crystal; space group; system; theory; surface energy σ [J m-2]
BeZn2S3; Imm2; (010) surface, 21.9 Å film; GGA-PBEsol; 0.57
TaRb₃Se₂Po₂; Fmm2; (110) face, 8.5 Å film; DFT-LDA; 0.25